Computed values

Formula  Case  Functional  Remark  Result
gaseous NbI5  name: niobium pentaiodide  binary-encounter-Bethe (BEB) theory on Hartree-Fock orbitals with an ωB97M-V threshold  not checked against measurements; its ionization threshold is unsure; Hartree-Fock's electronic state may differ from DFT's  Maxwell-averaged electron ionisation rate coefficient ⟨σv⟩ at T_e = 2 eV 1.7e-15 m³/s; Maxwell-averaged electron ionisation rate coefficient ⟨σv⟩ at T_e = 3 eV 1.2e-14 m³/s; Maxwell-averaged electron ionisation rate coefficient ⟨σv⟩ at T_e = 5 eV 6.4e-14 m³/s; Maxwell-averaged electron ionisation rate coefficient ⟨σv⟩ at T_e = 10 eV 2.7e-13 m³/s
clean m-ZrO2(-111)  surface Zr atom (bonded to 7 O; 1.4 Å below the surface's top heavy atom; one of 3 alike)  r2SCAN+rVV10  -  min. Zr-O bond distance 1.98 angstrom; longest Zr-O bond distance 2.34 angstrom